LAK on r²SCAN geometries run on In-Ga-Zn oxide (amorphous, 1:4:1 metal atomic ratio), O atom (bonded to 1 In, 1 Ga and 2 Zn at 1.96 to 2.17 Å), quenched structure 7, no defects (remark: such values missed their lab check; a learned potential made the glass) finished: ¹⁷O quadrupolar coupling constant C_Q = 2.13 MHz
LAK on r²SCAN geometries run on In-Ga-Zn oxide (amorphous, 3:2:1 metal atomic ratio), O atom (bonded to 2 In, 1 Ga and 1 Zn at 1.91 to 2.40 Å), quenched structure 3, no defects (remark: such values missed their lab check; a learned potential made the glass) finished: ¹⁷O quadrupolar coupling constant C_Q = 4.12 MHz
LAK on r²SCAN geometries run on In-Ga-Zn oxide (amorphous, 2:1:3 metal atomic ratio), O atom (bonded to 1 In and 2 Zn at 1.88 to 2.06 Å), quenched structure 3, no defects (remark: such values missed their lab check; a learned potential made the glass) finished: ¹⁷O quadrupolar coupling constant C_Q = 4.87 MHz
r²SCAN run on In-Ga-Zn oxide (amorphous, 1:3:2 metal atomic ratio), O atom (bonded to 1 In, 1 Ga and 2 Zn; 3.57 Å from the defect) at an O vacancy holding one H (charge -1; as H on metal; the missing O was bonded to 2 Ga and 1 Zn; nearest metals Ga at 1.6 Å, Zn at 1.7 Å, Ga at 1.9 Å, Ga at 2.9 Å and Zn at 3.4 Å) (remark: such values missed their lab check; a learned potential made the glass; it may ionize in a larger cell; metals trap two of the electrons, and in HSE06 such forms are almost never as stable as charge +1) finished: ¹⁷O quadrupolar coupling constant C_Q = 2.97 MHz, η (EFG) = 0.25